Computed values

At the r²SCAN with semicore states level, an In atom (bonded to 5 O at 2.06 to 2.25 Å) in a-InGaZnO4 obtained at a quenching rate of 270 K ps⁻¹ (defect-free, quenched sample 5) (remark: such values missed their lab check, which had only other elements; a learned potential made the glass) shows a quadrupole coupling C_Q of ¹¹⁵In of 225 MHz.
At the LAK on r²SCAN geometries level, an In atom (bonded to 6 O; 2.55 Å from the defect) at an O vacancy holding one H (charge -1; as H on metal; the missing O was bonded to 4 In; nearest metals In at 1.9 Å, In at 2.1 Å, In at 2.3 Å, In at 2.6 Å and Zn at 3.1 Å) in amorphous In-Zn-O with In:Zn = 1:1 (remark: such values missed their lab check, which had only other elements; a learned potential made the glass; it may ionize in a larger cell; metals trap two of the electrons, and in HSE06 such forms are almost never as stable as charge +1; the sign means little, as η is near 1) shows a quadrupole coupling C_Q of ¹¹⁵In of -276 MHz.
At the LAK on r²SCAN geometries level, an In atom (bonded to 5 O; to 4 O without the defect; 2.92 Å from the defect) at interstitial H (charge -1; as a hydroxyl; nearest metals In at 2.6 Å, In at 2.8 Å, In at 2.8 Å, In at 2.9 Å and Ga at 3.0 Å) in amorphous In-Ga-O with In:Ga = 3:1 (remark: such values missed their lab check, which had only other elements; a learned potential made the glass; the structure isn't a minimum in HSE06; it may ionize in a larger cell; metals trap two of the electrons, and in HSE06 such forms are almost never as stable as charge +1; includes a lasting rearrangement of the glass) shows a quadrupole coupling C_Q of ¹¹⁵In of -381 MHz.
At the HSE06 on r²SCAN geometries level, an In atom (bonded to 6 O at 2.09 to 2.60 Å) in amorphous indium gallium zinc oxide with an atomic ratio of In:Ga:Zn = 2:1:1 (defect-free, quenched sample 7) (remark: such values missed their lab check, which had only other elements; a learned potential made the glass) shows a quadrupole coupling C_Q of ¹¹⁵In of -217 MHz.
According to HSE06 on r²SCAN geometries, an In atom (bonded to 5 O; 3.57 Å from the defect) at an O vacancy holding one H (charge +1; as H on metal; the missing O was bonded to 3 In and 1 Ga; nearest metals Ga at 1.9 Å, In at 2.2 Å, In at 2.4 Å, In at 2.5 Å and Ga at 3.4 Å) in amorphous indium gallium zinc oxide with an atomic ratio of In:Ga:Zn = 2:1:2 (remark: such values missed their lab check, which had only other elements; a learned potential made the glass) has a quadrupole coupling C_Q of ¹¹⁵In of -194 MHz.
At the LAK on r²SCAN geometries level, an In atom (bonded to 6 O at 2.12 to 2.36 Å) in amorphous indium gallium zinc oxide with an atomic ratio of In:Ga:Zn = 1:3:2 (defect-free, quenched sample 2) (remark: such values missed their lab check, which had only other elements; a learned potential made the glass) shows a quadrupole coupling C_Q of ¹¹⁵In of 164 MHz.
At the LAK on r²SCAN geometries level, an In atom (bonded to 3 O and 1 H; to 4 O without the defect; 1.80 Å from the defect) at an O vacancy holding two H (charge +2; as one H on metal and a hydroxyl; the missing O was bonded to 1 In, 1 Ga and 2 Zn; nearest metals In at 2.0 Å, Zn at 2.2 Å, Zn at 2.4 Å, Ga at 2.6 Å and Zn at 3.5 Å) in amorphous indium gallium zinc oxide with an atomic ratio of In:Ga:Zn = 1:1:2 (remark: such values missed their lab check, which had only other elements; a learned potential made the glass; includes a lasting rearrangement of the glass; the sign means little, as η is near 1) shows a quadrupole coupling C_Q of ¹¹⁵In of 108 MHz.
According to r²SCAN, an In atom (bonded to 5 O at 2.07 to 2.28 Å) in amorphous indium gallium zinc oxide with an atomic ratio of In:Ga:Zn = 10:1:1 (defect-free, quenched sample 2) (remark: such values missed their lab check, which had only other elements; a learned potential made the glass) has a quadrupole coupling C_Q of ¹¹⁵In of 132 MHz and a field-gradient asymmetry η of 0.68.
According to r²SCAN with semicore states, an In atom (bonded to 6 O at 2.07 to 2.34 Å) in amorphous In-Zn oxide (In:Zn = 2:1) (defect-free, quenched sample 1) (remark: such values missed their lab check, which had only other elements; a learned potential made the glass; the sign means little, as η is near 1) has a quadrupole coupling C_Q of ¹¹⁵In of -257 MHz.
According to r²SCAN, an In atom (bonded to 6 O at 2.16 to 2.33 Å) in amorphous In-Ga-O with In:Ga = 1:1 (defect-free, quenched sample 2) (remark: such values missed their lab check, which had only other elements; a learned potential made the glass) has a quadrupole coupling C_Q of ¹¹⁵In of 43 MHz and a field-gradient asymmetry η of 0.28.
According to LAK on r²SCAN geometries, an In atom (bonded to 5 O; 3.90 Å from the defect) at an O vacancy holding two H (charge 0; as two H on metals; the missing O was bonded to 1 In and 2 Ga; nearest metals Ga at 1.8 Å, In at 2.1 Å, Ga at 2.5 Å, Zn at 3.3 Å and Ga at 3.4 Å) in amorphous indium gallium zinc oxide with an atomic ratio of In:Ga:Zn = 2:3:1 (remark: such values missed their lab check, which had only other elements; a learned potential made the glass) has a quadrupole coupling C_Q of ¹¹⁵In of 212 MHz.
According to LAK on r²SCAN geometries, an In atom (bonded to 6 O; 3.61 Å from the defect) at interstitial H (charge -1; as H on metal; nearest metals In at 1.8 Å, Ga at 1.8 Å, In at 3.1 Å, Ga at 3.1 Å and In at 3.4 Å) in amorphous indium gallium zinc oxide with an atomic ratio of In:Ga:Zn = 3:1:1 (remark: such values missed their lab check, which had only other elements; a learned potential made the glass; usually not the lowest form at this charge) has a quadrupole coupling C_Q of ¹¹⁵In of -143 MHz.
At the HSE06 on r²SCAN geometries level, an In atom (bonded to 5 O; 3.37 Å from the defect) at interstitial H (charge -1; as H on metal; nearest metals In at 1.8 Å, Zn at 2.2 Å, Zn at 2.5 Å, Zn at 3.2 Å and In at 3.3 Å) in amorphous indium gallium zinc oxide with an atomic ratio of In:Ga:Zn = 5:1:6 (remark: such values missed their lab check, which had only other elements; a learned potential made the glass; usually not the lowest form at this charge) shows a quadrupole coupling C_Q of ¹¹⁵In of 228 MHz.
At the LAK on r²SCAN geometries level, an In atom (bonded to 5 O; 3.59 Å from the defect) at an O vacancy (charge 0; the missing O was bonded to 1 In and 2 Zn; nearest metals In at 1.7 Å, Zn at 1.7 Å, Zn at 2.6 Å, In at 3.5 Å and In at 3.6 Å) in amorphous In-Zn-O with In:Zn = 5:1 (remark: such values missed their lab check, which had only other elements; a learned potential made the glass) shows a quadrupole coupling C_Q of ¹¹⁵In of -106 MHz.
At the r²SCAN level, an In atom (bonded to 6 O; 3.24 Å from the defect) at interstitial H (charge +1; as a hydroxyl; nearest metals In at 2.7 Å, Ga at 2.7 Å, In at 2.8 Å, In at 2.8 Å and Ga at 3.2 Å) in amorphous In-Ga-Zn oxide (In:Ga:Zn = 4:2:3) (remark: such values missed their lab check, which had only other elements; a learned potential made the glass) shows a quadrupole coupling C_Q of ¹¹⁵In of -308 MHz and a field-gradient asymmetry η of 0.13.
According to LAK on r²SCAN geometries, an In atom (bonded to 5 O; 2.82 Å from the defect) at interstitial H (charge -1; as a hydroxyl; nearest metals In at 2.6 Å, In at 2.7 Å, In at 2.8 Å, In at 2.9 Å and In at 3.0 Å) in amorphous In2O3 (remark: such values missed their lab check, which had only other elements; a learned potential made the glass; metals trap two of the electrons, and in HSE06 such forms are almost never as stable as charge +1; includes a lasting rearrangement of the glass) has a quadrupole coupling C_Q of ¹¹⁵In of 208 MHz.
At the r²SCAN level, an In atom (neighbours O at 2.13, 2.14, 2.18, 2.21, 2.21 and 2.46 Å; nearest metal Zn at 3.22 Å; 2.63 Å from the defect) at interstitial H (charge +1; as a hydroxyl; nearest metals Zn at 2.4 Å, In at 2.6 Å, In at 2.6 Å, Ga at 2.9 Å and Ga at 3.0 Å) in amorphous indium gallium zinc oxide with an atomic ratio of In:Ga:Zn = 1:2:1 (remark: such values missed their lab check, which had only other elements; a learned potential made the glass) shows a quadrupole coupling C_Q of ¹¹⁵In of 147 MHz and a field-gradient asymmetry η of 0.42.
According to r²SCAN, an In atom (bonded to 5 O and 1 H; to 5 O without the defect; 2.11 Å from the defect) at interstitial H (charge -1; as H on metal; nearest metals Zn at 1.6 Å, In at 2.1 Å, Ga at 2.7 Å, In at 2.8 Å and In at 3.3 Å) in amorphous In-Ga-Zn oxide (In:Ga:Zn = 2:2:1) (remark: such values missed their lab check, which had only other elements; a learned potential made the glass; usually not the lowest form at this charge; includes a lasting rearrangement of the glass) has a quadrupole coupling C_Q of ¹¹⁵In of -177 MHz and a field-gradient asymmetry η of 0.48.
At the r²SCAN level, an In atom (bonded to 5 O; to 6 O without the defect; 2.65 Å from the defect) at an O vacancy holding one H (charge +1; as H on metal; the missing O was bonded to 3 In and 1 Ga; nearest metals In at 2.1 Å, Ga at 2.2 Å, In at 2.3 Å, In at 2.7 Å and Zn at 3.0 Å) in amorphous In-Ga-Zn oxide (In:Ga:Zn = 4:1:1) (remark: such values missed their lab check, which had only other elements; a learned potential made the glass) shows a quadrupole coupling C_Q of ¹¹⁵In of -234 MHz and a field-gradient asymmetry η of 0.26.
At the r²SCAN level, an In atom (bonded to 6 O; 2.98 Å from the defect) at interstitial H (charge -1; as a hydroxyl; nearest metals Zn at 2.2 Å, In at 2.4 Å, Zn at 2.5 Å, In at 2.6 Å and Zn at 2.6 Å) in amorphous In-Zn-O with In:Zn = 1:3 (remark: such values missed their lab check, which had only other elements; a learned potential made the glass; it may ionize in a larger cell; metals trap two of the electrons, and in HSE06 such forms are almost never as stable as charge +1; includes a lasting rearrangement of the glass; the sign means little, as η is near 1) shows a quadrupole coupling C_Q of ¹¹⁵In of -79 MHz and a field-gradient asymmetry η of 0.90.